Simulation summary

According to r2SCAN, the recoil ejection of HfCl from the surface of initially bare monoclinic HfO2(-111), then modified (O replaced by 2 Cl: 3.1 per nm²) (kick along the outward normal to the group HfCl as a whole with ligands that it shared with its neighbours, which has 4 Hf-O, 1 Hf-Cl and 1 Cl-Hf bonds to the surface and whose Hf lies 2.33 Å below the highest atom, 1.31 nm² cell at 0 K) has a pre-recoil average Bader net charge of the chlorine atoms bonded to it of -0.70 e, a pre-recoil average Bader net charge of the hafnium atoms bonded to it of 2.60 e and a pre-recoil average Bader net charge of the oxygen atoms bonded to it of -1.29 e.